First-principles data

compound & symmetry & system & functional & result \\
\hline
HfTa2MoO6 & R3, #146 & - & MS-PBEl & DOS within ~0.2 eV of EF 0.669 states/eV per atom; maximum local spin moment 0.000 μ_B \\
Cu2Ge & Fm-3m, #225 & - & WC & DOS within ~0.2 eV of EF 0.374 states/eV per atom; mean carrier speed at the Fermi energy 10.52 10⁵ m/s \\
SnGe3 & R3m, #160 & +1.5% (0001) biaxial strain, out-of-plane dimension fixed & r²SCAN & DOS within ~0.2 eV of EF 0.049 states/eV per atom; E(ε) − E(0) 4.781 meV atom⁻¹; half-trace of the in-plane stress tensor (compression negative) 2.127 GPa \\
Sr2ZnCd3Sn2Si2 & C2, #5 & in the Sr2ZnCd3Ge2Si2 lattice & GGA-PBEsol & DOS within ~0.2 eV of EF 0.244 states/eV per atom \\
Sr2CaAu & Amm2, #38 & - & HSEsol & DOS within ~0.2 eV of EF 0.594 states/eV per atom; mean carrier speed at the Fermi energy 4.055 10⁵ m/s \\
NiPdAg4 & Pmmm, #47 & - & WC & DOS within ~0.2 eV of EF 0.498 states/eV per atom \\
YZrSnC & P-3m1, #164 & in the ScZrSnC lattice & r2SCAN+SOC & DOS within ~0.2 eV of EF 0.329 states/eV per atom \\
B2 PdIn & - & +0.75% uniaxial deformation along [111] & HSE & DOS within ~0.2 eV of EF 0.265 states/eV per atom; mean carrier speed at the Fermi energy 12.97 10⁵ m/s; E(ε) − E(0) 0.563 meV atom⁻¹; uniaxial stress (tension positive) 1.281 GPa \\
Ti2Ag & I4/mmm, #139 & +2% uniaxial deformation along [100] & LDA & DOS within ~0.2 eV of EF 0.720 states/eV per atom; mean carrier speed at the Fermi energy 3.277 10⁵ m/s; E(ε) − E(0) 1.579 meV atom⁻¹; uniaxial stress (tension positive) 1.759 GPa \\
MoCuNi2 & I4/mmm, #139 & in the MoPtNi2 lattice & r²SCAN & DOS within ~0.2 eV of EF 0.723 states/eV per atom; mean carrier speed at the Fermi energy 2.296 10⁵ m/s; DOS spin polarization near EF 37.21 %; maximum local spin moment 0.457 μ_B; Drude ħω_p (rms average over x, y and z) 3.006 eV; in-plane Drude plasma frequency 3.190 eV \\
AlSc2In & Pmmm, #47 & in the MgSc2In lattice & WC & DOS within ~0.2 eV of EF 0.928 states/eV per atom; mean carrier speed at the Fermi energy 2.626 10⁵ m/s \\
AlGa2PBi2 & I-4m2, #119 & - & GGA-PBEsol & DOS within ~0.2 eV of EF 0.061 states/eV per atom; Hill shear modulus 25.48 GPa; Hill Young's modulus EH 65.60 GPa; elastic tensor component C11 87.96 GPa; elastic tensor component C12 27.37 GPa; elastic tensor component C13 38.27 GPa \\
SnSi4 & Imma, #74 & - & SCAN & DOS within ~0.2 eV of EF 0.104 states/eV per atom \\
Sn2Ge4SiC & Fmm2, #42 & - & r2SCAN+D3(BJ) & DOS within ~0.2 eV of EF 0.028 states/eV per atom \\
Mg3Pt2Au & P4/mmm & -0.75% biaxial strain in the (110) plane & LDA & DOS within ~0.2 eV of EF 0.246 states/eV per atom \\
MgHfGa2 & P4/mmm & - & HSE & DOS within ~0.2 eV of EF 0.250 states/eV per atom; mean carrier speed at the Fermi energy 9.457 10⁵ m/s \\
Sr2PtPd3 & R-3m, #166 & - & HSE & DOS within ~0.2 eV of EF 0.301 states/eV per atom; Hill shear modulus 37.85 GPa; Hill Young's modulus EH 99.94 GPa; elastic tensor component C11 144.5 GPa; elastic tensor component C12 66.05 GPa; elastic tensor component C13 62.87 GPa \\
La4Pd2Zn2BC & I4/mmm, #139 & +1.2% uniaxial deformation along [100] & rVV10 & DOS within ~0.2 eV of EF 0.669 states/eV per atom \\
Sr2AgAuCo2Si4 & C222, #21 & - & PBEsol+SOC & DOS within ~0.2 eV of EF 0.663 states/eV per atom; maximum local spin moment 1.079 μ_B; maximum absolute local orbital moment 0.069 μ_B \\
YGa3 & Pm-3m, #221 & - & GGA-PBEsol & DOS within ~0.2 eV of EF 0.403 states/eV per atom; mean carrier speed at the Fermi energy 7.623 10⁵ m/s; Drude ħω_p (rms average over x, y and z) 7.102 eV; directionally averaged resistivity–mean free path product 9.170 10⁻¹⁶ Ω m² \\
ScZrSnC & P-6m2, #187 & - & optB88-vdW & DOS within ~0.2 eV of EF 0.341 states/eV per atom \\
AuCuIn4 & I422, #97 & - & r2SCAN+rVV10 & DOS within ~0.2 eV of EF 0.356 states/eV per atom \\
Mn8CN & Fm-3m, #225 & - & OFR2 & DOS within ~0.2 eV of EF 1.039 states/eV per atom; DOS spin polarization near EF 37.86 %; maximum local spin moment 3.506 μ_B \\
CaNiCu2 & R3m, #160 & - & vdW-DF-cx & DOS within ~0.2 eV of EF 0.439 states/eV per atom; mean carrier speed at the Fermi energy 5.648 10⁵ m/s \\
Pd3In & Pmm2, #25 & in the Pd3Ag lattice & HSEsol+SOC & DOS within ~0.2 eV of EF 0.378 states/eV per atom; mean carrier speed at the Fermi energy 6.334 10⁵ m/s \\
Nb2CrCu & Fm-3m, #225 & - & r²SCAN & DOS within ~0.2 eV of EF 0.793 states/eV per atom; Hill shear modulus 41.91 GPa; Hill Young's modulus EH 117.5 GPa; elastic tensor component C11 248.5 GPa; elastic tensor component C12 174.2 GPa; elastic tensor component C44 45.42 GPa \\
Zr3TiBi2Sb2 & P3m1 & - & r2SCAN-L & DOS within ~0.2 eV of EF 0.482 states/eV per atom \\
La2Rh & R-3m, #166 & -1.6% biaxial strain parallel to (0001) & GGA-PBEsol & DOS within ~0.2 eV of EF 1.097 states/eV per atom; mean carrier speed at the Fermi energy 3.529 10⁵ m/s; E(ε) − E(0) 1.963 meV atom⁻¹; half-trace of the in-plane stress tensor (compression negative) -0.556 GPa \\
CuSc2O & R3m & -3% biaxial strain in the (0001) plane & LDA & DOS within ~0.2 eV of EF 0.887 states/eV per atom; mean carrier speed at the Fermi energy 2.286 10⁵ m/s; E(ε) − E(0) 18.04 meV atom⁻¹; half-trace of the in-plane stress tensor (compression negative) -7.006 GPa \\
SrIrAs & P63/mmc, #194 & - & GAM & DOS within ~0.2 eV of EF 0.836 states/eV per atom; Hill shear modulus 29.10 GPa; Hill Young's modulus EH 76.77 GPa; elastic tensor component C11 149.3 GPa; elastic tensor component C12 89.93 GPa; elastic tensor component C13 33.05 GPa \\
SnCSi & Imm2 & +2.4% biaxial strain in the (001) plane, other dimensions held & HSE & DOS within ~0.2 eV of EF 0.103 states/eV per atom; E(ε) − E(0) 15.11 meV atom⁻¹; half-trace of the in-plane stress tensor (compression negative) 5.590 GPa \\
MoVSi & P4/nmm, #129 & - & r²SCAN & DOS within ~0.2 eV of EF 0.606 states/eV per atom; Drude ħω_p (rms average over x, y and z) 3.664 eV; in-plane Drude plasma frequency 4.195 eV; Drude ħω_p (c-axis component) 2.255 eV; directionally averaged resistivity–mean free path product 13.92 10⁻¹⁶ Ω m²; ρ0λ within the basal plane 10.79 10⁻¹⁶ Ω m² \\